DFT results

[ωB97M-V/SMD//B3LYP-D4] first intermediate in the aqueous cleavage of the Ge-Sn bond of GeF3-SnH3 (a cluster model of GeSn) by F⁻, 3 further explicit waters, etchant at 1 mol/L, associative path; at this point: adduct: Ge(central)–Sn(leaving) Wiberg index = 0.86, intrinsic atomic orbital (IAO) charge on the Ge center = 1.39 e, IAO partial charge of the leaving tin atom = 0.57 e
[DD-PBE0 on HSE06 geometries] 4H-SiC, Cr replacing Si (CrSi), 4H polytype, charge -1, spin 3/2, on the quasi-cubic site of Si, about Cs symmetry, nucleus: C with 3 Si at 1.82 to 1.85 Å and 1 Cr at 2.03 Å, 2.03 Å from the atom with the most spin: ¹³C Fermi contact term a = -9.89 MHz, dipolar ¹³C hyperfine coupling constant T (A∥ = a_iso + 2T) = 1.44 MHz, ∫(ρ↑ − ρ↓) dV over the atom's Voronoi cell = 0.013 electrons
[r2SCAN-D4//ωB97X-D3(BJ)] gas-phase dissociation PCl2(OSiMe3) → PCl2 + OSiMe3 (remark: not checked against measurements): energy required to break the bond at T = 0 K = 4.15 eV
[HSE06 on r2SCAN geometries] amorphous mixed oxide of indium, gallium and zinc in the atomic proportions 4:2:3, Zn atom (bonded to 4 O; 3.83 Å from the defect) at an O vacancy holding one H (charge -1; as H on metal; the missing O was bonded to 2 In and 2 Zn; nearest metals Zn at 1.8 Å, Zn at 1.9 Å, In at 2.1 Å, In at 2.5 Å and Zn at 3.6 Å) (remark: such values missed their lab check; a learned potential made the glass; it may ionize in a larger cell; metals trap two of the electrons, and in HSE06 such forms are almost never as stable as charge +1): ⁶⁷Zn quadrupole coupling constant (C_Q) = 34.8 MHz
[RPBE//rev-vdW-DF2] reaction cyclo[C(CH2CH3)CH2CH2CHCH]* → EtCpH* + H* on Ru(10-15), EtCpH: 1-ethylcyclopentadiene (remark: not checked against measurements): reaction energy at infinite separation of the adsorbed species = -0.34 eV
[r2SCAN-D4/SMD//B3LYP-D4] Si-Si oxidation by HO2⁻(aq) at Si(OH)F-Si (edge of H-passivated Si10 cage, Si(100) cluster model), stepwise oxidative pathway, 1 M etchant, 3 added explicit waters (remark: this method missed its lab check; the change with temperature is unreliable; rough, as its top isn't a saddle): base-10 logarithm of the per-bond Eyring rate in s⁻¹ at 80 °C and an etchant concentration of 1 mol L⁻¹ = 7.1
[scalar-relativistic r2SCAN] an isolated pair of neutral Nb and Mo atoms, lowest electronic state found, spin-unrestricted: 2M_S at R = 0.9 Å = 1, 2M_S at R = 1 Å = 1, 2M_S at R = 1.1 Å = 1, 2M_S at R = 1.2 Å = 1, 2M_S at R = 1.3 Å = 1, 2M_S at R = 1.4 Å = 1
[r2SCAN+rVV10] SiOCH, modeled as methylated amorphous SiO2 with 2.8 Si-CH3 and 1.4 OH per nm², reaction O-H* + WF6 → O-WF5* + HF, surface cell area 1.45 nm² (remark: one patch of a glass that a learned potential made; the slab may have a lower form): q_Bader of the reacting O atom at the transition state = -1.41 e, q_Bader of the reacting H atom at the transition state = 0.71 e, q_Bader of the reacting W atom at the transition state = 3.44 e, q_Bader of the reacting F atom at the transition state = -0.70 e
[DFT-r2SCAN] Pca21-phase ZrO2 with yttrium on 6.25% of its cation sites, 1.56% of its O sites vacant to compensate and a further 3.12% vacant without compensation, fully relaxed Zr30Y2O61 supercell, one special quasi-random structure (remark: not checked against measurements): Hill-averaged bulk modulus = 194 GPa, VRH shear modulus = 95 GPa
[DFT-PBEsol] YCu2Si2 (I4/mmm) (remark: not checked against measurements): ballistic-limit conductance per cross-sectional area, current crossing the (001) plane = 0.507 ×10¹⁵ S/m², ballistic-limit conductance per cross-sectional area, current crossing the (100) plane = 0.475 ×10¹⁵ S/m², ballistic-limit conductance per cross-sectional area, current crossing the (110) plane = 0.453 ×10¹⁵ S/m², ballistic-limit conductance per cross-sectional area, current crossing the (101) plane = 0.483 ×10¹⁵ S/m², ballistic-limit conductance per cross-sectional area, current crossing the (111) plane = 0.457 ×10¹⁵ S/m², ballistic conductance per area, mean over all planes = 0.486 ×10¹⁵ S/m²
[DFT-HSE06] a Ga dangling bond (backed by two As and one O) near the interface of Al2O3 on cation-terminated In0.5Ga0.5As(001), 0.5 Å into the In0.5Ga0.5As from interface 2, the lower cation-terminated (001) face of In0.5Ga0.5As against Al2O3, total charge +1, reaction: Ga-H + H on an anion → bare Ga + H2 (remark: one path at one site in one model; not checked against measurements): forward energy barrier = 0.91 eV, E_a,rev = 0.30 eV, ΔE = E_final − E_initial = 0.61 eV
[r2SCAN+rVV10] pseudomorphic zinc on a bare TiN (111) surface terminated by titanium (remark: this method missed its lab check on wetting; the slab's magnetism may be an artefact): formation energy per atom of monolayer 1 relative to the unstrained bulk metal (negative = wetting) = -0.68 eV, ΔE_f (ML 2) per atom vs. unstrained bulk metal = 0.02 eV, ΔE_f (ML 3) per atom vs. unstrained bulk metal = 0.03 eV, Δγ for the first monolayer, bulk-metal reference = -1.42 J/m², per-atom atomization energy of the first adsorbed monolayer, to free atoms and the bare substrate = 2.37 eV
[r2SCAN-D4//ωB97X-D3(BJ)] gas-phase formation of SiClF3 and SiH2ClF from SiF4 and SiH2Cl2 via ligand exchange (remark: not checked against measurements): heat of reaction ΔH at 298 K = 10.2 kJ mol⁻¹
[transition-state theory on optB88-vdW//r2SCAN+rVV10] amorphous Al2O3 with 7.2 OH/nm², reaction O-H* + GeH4 → O-GeH3* + H2, 10 Pa gas pressure, 1.11 nm² cell (remark: r2SCAN+rVV10 missed its lab check on sticking probabilities; a higher saddle may lie on the way; a lower path may exist; includes a surface proton's move; one patch of a glass that a learned potential made; other bonds change too; the slab has a lower form): log10 of the net rate per site in s⁻¹ at 150 °C, ignoring competing reactions = -14.2, log10 of the net rate per site in s⁻¹ at 250 °C, ignoring competing reactions = -11.4, log10 of the net rate per site in s⁻¹ at 350 °C, ignoring competing reactions = -9.5, log10 of the net rate per site in s⁻¹ at 450 °C, ignoring competing reactions = -8.1
[rev-vdW-DF2] cyclo[CH(O)CH2CH2CHCHCH2CH2CH] adsorbed on Rh(211): net atoms-in-molecules (AIM) charge of the adsorbate = -0.54 e, ΔΦ (after minus before adsorption) at one adsorbate per 1.07 nm² = -0.83 eV, highest-frequency harmonic mode of the adsorbate = 2997 cm-1
[r2SCAN ΔSCF] wurtzite AlN, N interstitial (N_i), charge -1, atom: N with 1 N at 1.51 Å and 4 Al at 1.75 to 2.03 Å, part of the defect (remark: such values missed their lab check): N 1s BE shift vs. pristine crystal = -0.48 eV, initial-state contribution to the N 1s core-level shift relative to the perfect crystal = -0.58 eV, final-state relaxation contribution to the N 1s BE shift from the perfect-lattice value = 0.10 eV